With hybrid DFT (HSE06), we obtain for triclinic BiNbO$_4$ an electronic dielectric constant of 5.35, an optical refractive index of 2.31, a double refraction of 0.107, a normal-incidence reflectivity from ε$_∞$ of 0.157 and a clamped-ion polarisability of 11.7 Å³ per formula unit.
With r2SCAN+U and HSE06, we obtain for Sr2FeOsO6 (Fm-3m) (remark: has imaginary modes) an electronic dielectric constant of 5.88, an optical refractive index of 2.43, a double refraction of 0.000, a normal-incidence reflectivity from ε$_∞$ of 0.173, a clamped-ion polarisability of 18.1 Å³ per formula unit and a highest polar longitudinal optical phonon frequency of 780 cm-1.
With r2SCAN and PBEsol+U, we obtain for BaMn$_2$As$_2$ (I4/mmm) an electronic dielectric constant of 11.9, a lattice contribution to the static dielectric constant of 10.5, an optical refractive index of 3.45, a double refraction of 0.064, a normal-incidence reflectivity from ε$_∞$ of 0.303 and a clamped-ion polarisability of 21.9 Å³ per formula unit.
With hybrid DFT (HSE06), we obtain for BaAl$_2$As$_2$ (P2$_1$/c) an electronic dielectric constant of 9.89, an optical refractive index of 3.14, a double refraction of 0.308, a normal-incidence reflectivity from ε$_∞$ of 0.268 and a clamped-ion polarisability of 23.0 Å³ per formula unit.
With DFT (r2SCAN), we obtain for GaVO$_4$ (Pnc2) an electronic dielectric constant of 6.23, a lattice contribution to the static dielectric constant of 20.4, an optical refractive index of 2.50, a double refraction of 0.286, a normal-incidence reflectivity from ε$_∞$ of 0.183 and a clamped-ion polarisability of 8.88 Å³ per formula unit.
Calculations on Cu$_2$GaAlO$_4$ (P$\bar{3}$m1) with hybrid DFT (HSE06) yield an electronic dielectric constant of 4.67, an optical refractive index of 2.16, a double refraction of 0.249, a normal-incidence reflectivity from ε$_∞$ of 0.135 and a clamped-ion polarisability of 10.9 Å³ per formula unit.
With r2SCAN and r2SCAN+rVV10, we obtain for MgCdTeSe (R3m) an electronic dielectric constant of 5.75, a lattice contribution to the static dielectric constant of 2.76, an optical refractive index of 2.40, a double refraction of 0.035, a normal-incidence reflectivity from ε$_∞$ of 0.169 and a clamped-ion polarisability of 17.8 Å³ per formula unit.
With r2SCAN and r2SCAN+rVV10, we obtain for antiperovskite Sr$_3$SbN (Pm$\bar{3}$m) an electronic dielectric constant of 8.22, a lattice contribution to the static dielectric constant of 19.1, an optical refractive index of 2.87, a double refraction of 0.000, a normal-incidence reflectivity from ε$_∞$ of 0.233 and a clamped-ion polarisability of 23.2 Å³ per formula unit.
Calculations on InBr2 (Pnna) with r2SCAN and r2SCAN+rVV10 yield an electronic dielectric constant of 4.03, a lattice contribution to the static dielectric constant of 8.76, an optical refractive index of 2.01, a double refraction of 0.082, a normal-incidence reflectivity from ε$_∞$ of 0.112 and a clamped-ion polarisability of 12.4 Å³ per formula unit.
With DFT (r2SCAN), we obtain for CaTi$_2$O$_2$(PO$_4$)$_2$ (Fdd2) an electronic dielectric constant of 3.84, a lattice contribution to the static dielectric constant of 18.5, an optical refractive index of 1.96, a double refraction of 0.210, a normal-incidence reflectivity from ε$_∞$ of 0.105 and a clamped-ion polarisability of 19.8 Å³ per formula unit.
Calculations on Sr2Zn2O2TeS (P3m1) with hybrid DFT (HSE06) yield an electronic dielectric constant of 4.75, an optical refractive index of 2.18, a double refraction of 0.238, a normal-incidence reflectivity from ε$_∞$ of 0.138 and a clamped-ion polarisability of 22.6 Å³ per formula unit.
Calculations on CuSc$_5$S$_8$ (F$\bar{4}$3m) with DFT (r2SCAN) yield an electronic dielectric constant of 7.31, a lattice contribution to the static dielectric constant of 7.31, an optical refractive index of 2.70, a double refraction of 0.000, a normal-incidence reflectivity from ε$_∞$ of 0.212 and a clamped-ion polarisability of 47.9 Å³ per formula unit.